mBEEF run on Sn2Si2CGe3 (space group Amm2, #38) (remark: doubtful: it includes the strain energy of another functional's geometry) finished: mixing energy relative to Si4CGe3 and Sn4CGe3 in the Amm2 structure = 9.962 meV atom⁻¹